PBEsol predicts that HfSnS4 in Cmmm has a longest S bond length in the first coordination shell of 2.639 Å.